Computed values

Sr3TiRuO7 in I4mm, -4.5% biaxial strain in the (110) plane, other dimensions held | GGA-PBEsol (remark: doubtful) | net magnetization 0.02 μB per atom
AlBi₂FeO₆ in R3, +2% axial strain in the [0001] direction | GGA-PBE | net magnetization 0.50 μB per atom
CoNb in Pm-3m, +1% [111] uniaxial strain, lateral dimensions fixed | AM05 | net magnetization 0.00 μB per atom
Co₃Ge₂Nb₃Si in P-62m, -2% (10-10) biaxial strain | GGA-PBEsol | net magnetization 0.11 μB per atom
Co₃Mn₃Pt₂ in P4mm, +2% (001) biaxial strain | rVV10 (remark: not the ground state) | net magnetization 2.01 μB per atom
CoIr in P63/mmc | GGA-PBEsol (remark: not the ground state) | net magnetization 0.97 μB per atom
GeRhV in P2₁/m | GGA-PBE | net magnetization 0.00 μB per atom
S₄VW in Cmmm | HSE | net magnetization 0.39 μB per atom
Cr₂NiS₄ in Fd-3m | DFT-LDA | net magnetization 0.59 μB per atom
HgMn3Te4 in P-3m1, spins alternating (10-10) planes | GGA-PBE | net magnetization 0.00 μB per atom
V2SSe3 in P3m1, on the lattice of Nb2SSe3 | PBE+D3(BJ) | net magnetization 0.28 μB per atom
FeO₆TeY in P-31c | r²SCAN | net magnetization 0.56 μB per atom